formula	symmetry	case	functional	result	lab value
Cu₃Pt/Cu(111) system at a strain of −2% and a temperature of 150 °C	-	-	RPBE	E_exch with layer 2 (minimum) 0.13 eV; energy of CO adsorption -1.10 eV	-
NdIr₄B₄	P4₂/n	-	r²SCAN	density 13.63 g/cc; E_hull (compound itself excluded from the hull) -29 meV/atom; D(EF) 0.26 per eV per atom	-
hcp aluminum	-	(0001) face	r²SCAN	work function Φ 4.05 eV	Al (phase not stated): work function = 4.28 eV (polycrystal or average over low-index faces)
GaAs doped to 10^20.7 cm⁻³ with beryllium, grown at 1000 °C in 10^−1 bar of hydrogen with the anion chemical potential a fraction 0.69 of the way from the anion-poor to the anion-rich limit, and subsequently annealed at 550 °C	-	-	r²SCAN	log10 hole carrier concentration (cm-3) 20.70; EA − EV 0.0202 eV; dopant supersaturation -0.0282 eV	-
CaNi₄Cu₂	P4₂/mnm	-	r²SCAN	calculated bandgap energy 0.00 eV	-
CsAs₄O₆Br	P6/mmm	-	optB86b-vdW	net spin moment 0.00 μB/atom	-
LaOBr	P4/nmm	-	r²SCAN+D4	density 6.06 g/cc; E_hull (compound itself excluded from the hull) -171 meV/atom	density = 6.11 g/cm³ (PbFCl type, X-ray density from lattice constants, X-ray diffraction)
Nb₇B₄C₄	Immm	-	r²SCAN	E_f -0.76 eV atom⁻¹	-
CuGaCl₄	P-42c	-	r²SCAN	self-trapped hole (STH) binding energy 0.63 eV; self-trapped hole level depth 1.23 eV	-
MgO: MgO with 1 B, 1 C and 1 H added, and 1 O removed, in charge state +2, structure e5d638	-	-	PBEsol	ΔE vs. initial structure -2.22 eV	-
KCaP	P4/nmm	-	DD-r²SCANH	DD-r2SCANH minimum direct gap minus fundamental gap 0.22 eV	-
NaBa₂H₅	I4mm	-	r²SCAN	density 3.62 g/cc; E_hull (compound itself excluded from the hull) 52 meV/atom; cohesive energy of the solid 2.60 eV atom⁻¹	-